With DFT (PBE), we obtain for γ-TiFeH2 [Cmmm] a bulk modulus B of 166 GPa. Calculations on cubic Ti6Al2CO [Fm-3m] with DFT (r2SCAN) yield an E_f of -1.0 eV per atom.